{"compound": "amorphous gallium zinc oxide with an atomic Ga:Zn ratio of 1:1", "system": "O atom (bonded to 2 Ga and 2 Zn; 3.75 Å from the defect) at interstitial H (charge -1; as a hydroxyl; nearest metals Zn at 2.2 Å, Zn at 2.4 Å, Ga at 2.5 Å, Ga at 3.0 Å and Ga at 3.0 Å)", "method": "LAK on r²SCAN geometries", "remark": "such values missed their lab check; a learned potential made the glass; metals trap two of the electrons; includes a lasting rearrangement of the glass; the sign means little, as η is near 1", "quadrupole coupling C_Q of ¹⁷O [MHz]": -1.93}